DFT results

r²SCAN gives Co₃GeU₂ [P6₃/mmc, #194] a calculated band gap with SOC of 0.00 eV. r2SCAN+rVV10 predicts that K3CeSb2Te6 [C2/m] has a formation energy relative to the convex hull of 8 meV atom⁻¹, a cohesive energy (E_coh) of 3.26 eV per atom, a density of 4.86 g/cc and a spin-orbit-corrected formation energy per atom of -0.941 eV per atom. r²SCAN gives AlS₅Sr₂Y [Cmc2₁, #36] a B_0 of 49 GPa. r²SCAN predicts that AlGeMg [Pnma, #62] has a DOS(E_F) of 0.24 per eV per atom.